| formula | space group | theory | remark | heat of formation [eV/atom] |
|---|---|---|---|---|
| Fe2Co3Ni | P4mm | BLYP | doubtful: it includes the strain energy of another functional's geometry | 0.0 |